Simulation summary

With DFT (PBE), we obtain for BaLaLi₁₀ (space group No. 47) (lattice parameters set to BaLaAg₁₀ values) a density of states within about 0.4 eV of the Fermi level of 0.829 states/eV per atom.

Calculations on CaMn₂Pb₂ (space group No. 139) (ferromagnetic) with DFT (LDA) yield a density of states within about 0.4 eV of the Fermi level of 0.855 states/eV per atom, a spin polarisation near the Fermi level of -33.85 % and a largest spin moment on one atom of 3.556 μB.

Calculations on WMoSi₄ (space group No. 67) with optB88-vdW yield a density of states within about 0.4 eV of the Fermi level of 0.131 states/eV per atom.

Calculations on NbW₂MoS₈ (space group No. 156) with PBE+D3(BJ) (remark: doubtful) yield a density of states within about 0.4 eV of the Fermi level of 0.187 states/eV per atom.

With DFT (PBEsol), we obtain for Ti₈CN₃ (space group No. 21) (+3.6% biaxial strain parallel to (001)) a density of states within about 0.4 eV of the Fermi level of 0.525 states/eV per atom, an energy relative to the unstrained cell of 28.60 meV/atom and a mean in-plane stress, positive in tension of 9.948 GPa.

Calculations on Ta₂Nb₂VMoN₆ (space group No. 174) (+3% [0001] uniaxial strain, lateral dimensions fixed) with DFT (PBEsol) yield a density of states within about 0.4 eV of the Fermi level of 0.368 states/eV per atom, an energy relative to the unstrained cell of 17.52 meV/atom and a uniaxial stress, positive in tension of 16.99 GPa.

Calculations on Ti5S2Se8 (space group P-3m1) with PBE+D3(BJ) yield a density of states within about 0.4 eV of the Fermi level of 0.315 states/eV per atom.

Calculations on Ti₃W₃C₅ (space group No. 8) (+0.8% biaxial strain parallel to (001)) with WC yield a density of states within about 0.4 eV of the Fermi level of 0.362 states/eV per atom.